Calculated properties

According to DFT (PBEsol), NaCd2GaSeS3 (No. 8) has a compression modulus of 48 GPa.
According to r2SCAN+rVV10, Pb6SSeTe4 (P3m1) has a m_h* (harmonic average over directions) of 0.136 m0, a Voigt–Reuss–Hill shear modulus of 28.14 GPa, a Young's modulus E in the Hill approximation of 70.72 GPa, an elastic tensor component C11 of 84.28 GPa and an elastic tensor component C12 of 24.31 GPa.
At the MACE-MPA-0 (machine-learned potential) level, LuMn2Sb2 (No. 164) shows an average volume per atom of 23.1 Å³/atom.
At the r2SCAN meta-GGA level, In3Ga2N5 (No. 160) shows a min. optical phonon freq. at Γ (imag. as negative) of 56.35 cm^-1, a Tr(κ_L)/3 at 300 K of 51.04 W m-1 K-1, a basal-plane (⊥ c) lattice thermal conductivity at T = 300 K of 59.04 W m-1 K-1 and a Tr(κ_L)/3 at 300 K with zero isotopic mass variance of 52.52 W m-1 K-1.
At the r2SCAN meta-GGA level, Mg2Cd4ZnTe7 (No. 160) shows an average volume per atom of 33.9 Å³/atom.
According to HSE06 hybrid DFT, Be4Te3O (No. 215) (remark: doubtful: it includes the strain energy of another functional's geometry) has a formation energy per atom of -0.66 eV atom⁻¹.
At the r2SCAN meta-GGA level, InGaAlN3 (No. 8) shows a mass per unit volume of 5.706 g cm⁻³, a mean nearest-neighbour distance of 1.941 Å, a lattice constant a of 10.85 Å, a unit-cell edge length b of 3.248 Å, a lattice constant c of 4.630 Å and an angle between the a and c axes of the conventional cell of 115.3 degrees.
According to HSE03, LaCuAuAg (No. 160) has an average volume per atom of 22.1 Å³/atom.
At the HSEsol level, Zr2Ni4ZnAl (No. 164) shows an electronic density of states near the Fermi level (within about 0.2 eV) of 0.546 states/eV per atom.
According to MGGAC, nickel monoaluminide (NiAl) (No. 38) has an electronic density of states near the Fermi level (within about 0.2 eV) of 0.581 states/eV per atom.
According to TM, MgMoIr2 (No. 123) has a formation energy per atom of -0.29 eV atom⁻¹.
According to r2SCAN meta-GGA, WAlSe3S (No. 38) has a formation energy per atom of -0.48 eV atom⁻¹.